Simulation summary

Within N12, a (100)-oriented surface of Zn₃Se₂Te (space group I4̄m2) (4.1 Å thick film) is found to have a calculated smallest direct gap of 2.171 eV. double perovskite Ca₂ScSbO₆ was studied in LDA, where its calculated smallest direct gap equals 4.117 eV. Within HISS+SOC, Sr₂Cu₂HfSe₅ (space group C2/m) is found to have a calculated smallest direct gap of 1.314 eV. Within HISS, ordered YSc₁.₅Ga₀.₅N₃ (space group C2/m) is found to have a calculated smallest direct gap of 2.199 eV.